Compound, Symmetry, Case, Method, Remark, Result
InP, -, "Bi-for-In substitution (Bi(In)), charge q = 0, n_def = 1×10²⁰ cm⁻³", HSE06 (partly with r2SCAN force constants) + T-matrix and Boltzmann transport, "the same calculation in r2SCAN missed its lab check; from a small supercell, whose images affect the defect strongly", κ_lat at 300 K with the defects modeled as pure mass disorder 31.7 W m⁻¹ K⁻¹; phonon thermal conductivity at 300 K with defect-induced force-constant changes but no mass difference 25.1 W m⁻¹ K⁻¹
diamond cubic Si, Fd-3m, "Ir on Si's site, charge +1, no free-carrier scattering", HSE06 (partly with r2SCAN force constants) + T-matrix and Boltzmann transport, "the same calculation in r2SCAN missed its lab check on dopants that give free carriers; from a small supercell, whose images affect the defect strongly", 300 K lattice thermal conductivity at a defect density of 1E17 cm-3 172 W m⁻¹ K⁻¹; phononic thermal conductivity at 300 K with 1 × 10¹⁸ defects per cubic centimeter 161 W m⁻¹ K⁻¹; lattice heat conductivity for 1 × 10¹⁹ defects per cubic centimeter at 300 K 125 W m⁻¹ K⁻¹; phononic thermal conductivity at 300 K with 1 × 10²⁰ defects per cubic centimeter 60.4 W m⁻¹ K⁻¹
cubic In2O3, -, "Au-for-In substitution (Au(In)), indium site of S6 point symmetry, charge q = +2, scattering from mobile carriers omitted", HSE06 (partly with r2SCAN force constants) + T-matrix and Boltzmann transport, the same calculation in r2SCAN missed its lab check on dopants that give free carriers; the defect's scattering is probably a little low, 300 K lattice thermal conductivity at a defect density of 1E17 cm-3 12.8 W m⁻¹ K⁻¹; phononic thermal conductivity at 300 K with 1 × 10¹⁸ defects per cubic centimeter 12.7 W m⁻¹ K⁻¹; lattice heat conductivity for 1 × 10¹⁹ defects per cubic centimeter at 300 K 12.6 W m⁻¹ K⁻¹; phononic thermal conductivity at 300 K with 1 × 10²⁰ defects per cubic centimeter 11.7 W m⁻¹ K⁻¹; phonon heat conductivity for 1 × 10²¹ defects per cubic centimeter at 300 K 7.84 W m⁻¹ K⁻¹
ZnInGaO4, R3m, "Al-for-In substitution (Al(In)), ordered model, q = 0, orientational average", r2SCAN + T-matrix and Boltzmann transport, "this method missed its lab check; the real, disordered material conducts heat much less well", 300 K lattice thermal conductivity at a defect density of 1E17 cm-3 24.8 W m⁻¹ K⁻¹; phononic thermal conductivity at 300 K with 1 × 10¹⁸ defects per cubic centimeter 24.7 W m⁻¹ K⁻¹; lattice heat conductivity for 1 × 10¹⁹ defects per cubic centimeter at 300 K 24.5 W m⁻¹ K⁻¹; phononic thermal conductivity at 300 K with 1 × 10²⁰ defects per cubic centimeter 22.9 W m⁻¹ K⁻¹; phonon heat conductivity for 1 × 10²¹ defects per cubic centimeter at 300 K 16.0 W m⁻¹ K⁻¹